DFT results

* molybdenum (110) (clean starting surface, added sulfur coverage 1.2 nm⁻²), recoil ejection of Mo from the surface, 0 K, 0.84 nm² cell, one trajectory: Mo kicked outward along the normal with 7.748 eV, 10 Mo-Mo and 1 Mo-S bonds to the surface, 1.66 Å below the topmost atom: r2SCAN molecular dynamics strongest attractive force pulling the molybdenum atom back towards the surface 3.05 eV/Å, height of the Mo atom above its initial position when the force peaks 0.74 Å, polar emission angle as the Mo comes clear of the surface 27 deg, lateral kinetic energy of the Mo atom as it clears the surface 0.06 eV, kinetic energy in the slab upon escape of the molybdenum atom 0.31 eV, largest displacement of any substrate atom when the molybdenum atom breaks free of the surface 0.48 Å